Calculations on Ta(NtBu)(NEt2)3 adsorbed on Si(100)-(2×1), with one Cl on each dimer atom (coverage 0.42 per nm², intact) with HSE06-D3//r2SCAN+rVV10 (remark: not checked against measurements; the gap nearly closes, so it's sensitive to the cell and method) yield an adsorbate binding energy Eb (more negative = stronger binding) of -0.79 eV.
Calculations on SiH₂Cl₂(ads) on Mo(111) with optB88-vdW//rev-vdW-DF2 (remark: the same calculation in rev-vdW-DF2 missed its lab check; some starts fell apart, so it may be short-lived) yield an adsorption energy ΔE_ads (exothermic negative) of -1.95 eV and a formation energy (gas-phase references: HCl, SiH₄, H₂) of -3.60 eV.